Crystal	Space group	Theory	Result
orthorhombic CaAg	Pnma	r²SCAN	optical dielectric constant (real part, 633 nm) -9.8; ε$_2$ at 633 nm 10
monoclinic TaNbRh$_2$Sn$_2$	Pm	r²SCAN	average QTAIM atomic volume of Ta 16.1 Å³; average QTAIM atomic volume of Nb 15.7 Å³; average QTAIM atomic volume of Rh 21.4 Å³; average QTAIM atomic volume of Sn 21.1 Å³